Computed values

crystal; symmetry; theory; result
Ce3Ru2Au2Si4; Immm; DFT-r2SCAN; "number of 5d electrons per cerium atom in filled states 2.2; centroid of the occupied Ce 5d PDOS (E_F = 0) -2.64 eV; number of 4f electrons per cerium atom in filled states 1.1; centroid of the occupied Ce 4f PDOS (E_F = 0) -0.38 eV; number of 4d electrons per ruthenium atom in filled states 7.5; centroid of the occupied Ru 4d PDOS (E_F = 0) -2.55 eV"
monoclinic C40H32N2O2; #5; r2SCAN+rVV10; "number of 2p electrons per carbon atom in filled states 2.8; band center ε_2p − E_VBM of occupied C states -5.20 eV; number of 1s electrons per hydrogen atom in filled states 0.7; band center ε_1s − E_VBM of occupied H states -6.17 eV; number of 2p electrons per oxygen atom in filled states 4.7; band center ε_2p − E_VBM of occupied O states -4.74 eV"
tetragonal FrK2TaTe4; #121; r2SCAN+rVV10; "number of 5p electrons per tellurium atom in filled states 4.8; band center ε_5p − E_VBM of occupied Te states -1.42 eV"
Ce2UOs3; R-3m; DFT-r2SCAN; "number of 5f electrons per uranium atom in filled states 2.9; centroid of the occupied U 5f PDOS (E_F = 0) -1.94 eV; number of 5d electrons per osmium atom in filled states 6.7; centroid of the occupied Os 5d PDOS (E_F = 0) -2.82 eV"
monoclinic Tl2In3At5; #12; r2SCAN+rVV10; "number of 5p electrons per indium atom in filled states 1.1; band center ε_5p − E_VBM of occupied In states -3.59 eV; number of 6p electrons per astatine atom in filled states 5.1; band center ε_6p − E_VBM of occupied At states -2.49 eV"
KNbWO6; Ima2; DFT-r2SCAN; "number of 3p electrons per potassium atom in filled states 6.0; band center ε_3p − E_VBM of occupied K states -11.54 eV; number of 4d electrons per niobium atom in filled states 2.5; band center ε_4d − E_VBM of occupied Nb states -3.27 eV; number of 5d electrons per tungsten atom in filled states 3.0; band center ε_5d − E_VBM of occupied W states -3.97 eV"
Np2ClF6; Immm; r2SCAN+U; "number of 2p electrons per fluorine atom in filled states 5.5; centroid of the occupied F 2p PDOS (E_F = 0) -5.26 eV"
tetragonal Nd2Mo2O7; #88; r2SCAN+U; "number of 5d electrons per neodymium atom in filled states 1.2; band center ε_5d − E_VBM of occupied Nd states -4.45 eV; number of 4d electrons per molybdenum atom in filled states 3.7; band center ε_4d − E_VBM of occupied Mo states -3.89 eV; number of 2p electrons per oxygen atom in filled states 4.9; band center ε_2p − E_VBM of occupied O states -3.94 eV"
Rh6IrGa; P4/mmm; DFT-r2SCAN; "number of 4d electrons per rhodium atom in filled states 8.2; centroid of the occupied Rh 4d PDOS (E_F = 0) -3.02 eV; number of 5d electrons per iridium atom in filled states 7.7; centroid of the occupied Ir 5d PDOS (E_F = 0) -3.85 eV; number of 4s electrons per gallium atom in filled states 1.2; centroid of the occupied Ga 4s PDOS (E_F = 0) -7.38 eV"
tetragonal Fe7SnN2; #123; DFT-r2SCAN; "number of 2p electrons per nitrogen atom in filled states 4.4; centroid of the occupied N 2p PDOS (E_F = 0) -6.68 eV"
cubic La4MgIn12; #229; DFT-r2SCAN; "number of 5d electrons per lanthanum atom in filled states 2.3; centroid of the occupied La 5d PDOS (E_F = 0) -2.10 eV; number of 4f electrons per lanthanum atom in filled states 0.1; centroid of the occupied La 4f PDOS (E_F = 0) -1.10 eV; number of 5s electrons per indium atom in filled states 1.2; centroid of the occupied In 5s PDOS (E_F = 0) -5.35 eV"
orthorhombic RbBeF3; #19; DFT-r2SCAN; "number of 4p electrons per rubidium atom in filled states 6.0; band center ε_4p − E_VBM of occupied Rb states -6.40 eV; number of 2p electrons per fluorine atom in filled states 5.7; band center ε_2p − E_VBM of occupied F states -1.30 eV"
cubic Ni2VGa; #225; DFT-r2SCAN; "number of 3d electrons per nickel atom in filled states 8.8; centroid of the occupied Ni 3d PDOS (E_F = 0) -2.36 eV; number of 3d electrons per vanadium atom in filled states 3.9; centroid of the occupied V 3d PDOS (E_F = 0) -2.42 eV; number of 4s electrons per gallium atom in filled states 1.2; centroid of the occupied Ga 4s PDOS (E_F = 0) -8.01 eV"
orthorhombic CeRhH; #36; DFT-r2SCAN; "number of 1s electrons per hydrogen atom in filled states 1.1; centroid of the occupied H 1s PDOS (E_F = 0) -5.70 eV"
monoclinic BaMn2Fe4O11; #9; r2SCAN+U; "number of 5p electrons per barium atom in filled states 5.9; band center ε_5p − E_VBM of occupied Ba states -10.66 eV; number of 3d electrons per manganese atom in filled states 4.8; band center ε_3d − E_VBM of occupied Mn states -4.46 eV; number of 3d electrons per iron atom in filled states 5.7; band center ε_3d − E_VBM of occupied Fe states -5.77 eV"
orthorhombic La3Ni3Si2; #62; DFT-r2SCAN; "number of 3p electrons per silicon atom in filled states 3.0; centroid of the occupied Si 3p PDOS (E_F = 0) -3.06 eV"
triclinic C15H10Br2ClHgN3O; #2; r2SCAN+rVV10; "number of 3p electrons per chlorine atom in filled states 5.1; band center ε_3p − E_VBM of occupied Cl states -3.54 eV"
triclinic C32H26N2O2S4; #2; r2SCAN+rVV10; "number of 2p electrons per carbon atom in filled states 2.7; band center ε_2p − E_VBM of occupied C states -5.57 eV; number of 1s electrons per hydrogen atom in filled states 0.7; band center ε_1s − E_VBM of occupied H states -6.00 eV; number of 2p electrons per oxygen atom in filled states 4.6; band center ε_2p − E_VBM of occupied O states -4.65 eV"
orthorhombic BaTh2NpN5; #71; DFT-r2SCAN; "number of 6d electrons per neptunium atom in filled states 1.7; band center ε_6d − E_VBM of occupied Np states -4.11 eV; number of 5f electrons per neptunium atom in filled states 3.8; band center ε_5f − E_VBM of occupied Np states -2.02 eV; number of 2p electrons per nitrogen atom in filled states 3.9; band center ε_2p − E_VBM of occupied N states -2.98 eV"
orthorhombic KCaAsO4·8H2O; #38; r2SCAN+rVV10; "number of 4p electrons per arsenic atom in filled states 1.2; band center ε_4p − E_VBM of occupied As states -3.60 eV; number of 2p electrons per oxygen atom in filled states 5.0; band center ε_2p − E_VBM of occupied O states -2.54 eV"
triclinic Ca2PbCuF8; #2; r2SCAN+U; "number of 2p electrons per fluorine atom in filled states 5.7; band center ε_2p − E_VBM of occupied F states -3.03 eV"
monoclinic Zr4PTe5; #12; r2SCAN+rVV10; "number of 5p electrons per tellurium atom in filled states 4.4; centroid of the occupied Te 5p PDOS (E_F = 0) -2.78 eV"
orthorhombic TiMoB; #63; DFT-r2SCAN; "number of 3d electrons per titanium atom in filled states 2.8; centroid of the occupied Ti 3d PDOS (E_F = 0) -2.07 eV; number of 4d electrons per molybdenum atom in filled states 5.2; centroid of the occupied Mo 4d PDOS (E_F = 0) -2.24 eV; number of 2p electrons per boron atom in filled states 2.6; centroid of the occupied B 2p PDOS (E_F = 0) -3.68 eV"
monoclinic Y4BiSeS2; #10; DFT-r2SCAN; "number of 4d electrons per yttrium atom in filled states 2.1; number of 6s electrons per bismuth atom in filled states 1.5; centroid of the occupied Bi 6s PDOS (E_F = 0) -11.43 eV; number of 6p electrons per bismuth atom in filled states 3.9; centroid of the occupied Bi 6p PDOS (E_F = 0) -2.71 eV; number of 4p electrons per selenium atom in filled states 4.7"
tetragonal Li6LaPd2; #123; DFT-r2SCAN; "number of 5d electrons per lanthanum atom in filled states 2.1; centroid of the occupied La 5d PDOS (E_F = 0) -2.21 eV; number of 4f electrons per lanthanum atom in filled states 0.2; centroid of the occupied La 4f PDOS (E_F = 0) -2.40 eV; number of 4d electrons per palladium atom in filled states 9.5; centroid of the occupied Pd 4d PDOS (E_F = 0) -2.95 eV"
tetragonal Ca2Rh3IrP4; #115; DFT-r2SCAN; "number of 4d electrons per rhodium atom in filled states 8.3; centroid of the occupied Rh 4d PDOS (E_F = 0) -3.55 eV; number of 5d electrons per iridium atom in filled states 8.0; centroid of the occupied Ir 5d PDOS (E_F = 0) -3.69 eV; number of 3p electrons per phosphorus atom in filled states 3.7; centroid of the occupied P 3p PDOS (E_F = 0) -4.82 eV"
monoclinic Ba3FeGe5O14; #5; r2SCAN+U; "number of 4p electrons per germanium atom in filled states 1.0; band center ε_4p − E_VBM of occupied Ge states -6.29 eV; number of 2p electrons per oxygen atom in filled states 5.0; band center ε_2p − E_VBM of occupied O states -4.56 eV"
orthorhombic TiV12Al3; #47; DFT-r2SCAN; "number of 3d electrons per titanium atom in filled states 3.0; centroid of the occupied Ti 3d PDOS (E_F = 0) -1.38 eV; number of 3d electrons per vanadium atom in filled states 4.0; centroid of the occupied V 3d PDOS (E_F = 0) -1.41 eV; number of 3p electrons per aluminum atom in filled states 2.7; centroid of the occupied Al 3p PDOS (E_F = 0) -2.64 eV"
monoclinic RbSm(CO3)2; #15; DFT-r2SCAN; "number of 4p electrons per rubidium atom in filled states 6.0; band center ε_4p − E_VBM of occupied Rb states -8.70 eV; number of 5d electrons per samarium atom in filled states 1.2; band center ε_5d − E_VBM of occupied Sm states -3.91 eV; number of 2p electrons per carbon atom in filled states 1.4; band center ε_2p − E_VBM of occupied C states -5.78 eV"
Ba2Ir3Al9; C2/c; DFT-r2SCAN; "number of 5p electrons per barium atom in filled states 5.9; centroid of the occupied Ba 5p PDOS (E_F = 0) -13.05 eV; number of 5d electrons per iridium atom in filled states 8.2; centroid of the occupied Ir 5d PDOS (E_F = 0) -2.85 eV; number of 3p electrons per aluminum atom in filled states 2.2; centroid of the occupied Al 3p PDOS (E_F = 0) -3.30 eV"
orthorhombic MgZnAl; #62; DFT-r2SCAN; "number of 3d electrons per zinc atom in filled states 9.9; centroid of the occupied Zn 3d PDOS (E_F = 0) -7.98 eV; number of 3p electrons per aluminum atom in filled states 3.2; centroid of the occupied Al 3p PDOS (E_F = 0) -3.44 eV"
Sc2HfZn3; P-3m1; DFT-r2SCAN; "number of 3d electrons per scandium atom in filled states 2.1; centroid of the occupied Sc 3d PDOS (E_F = 0) -1.59 eV; number of 5d electrons per hafnium atom in filled states 3.7; centroid of the occupied Hf 5d PDOS (E_F = 0) -1.77 eV; number of 3d electrons per zinc atom in filled states 9.9; centroid of the occupied Zn 3d PDOS (E_F = 0) -7.25 eV"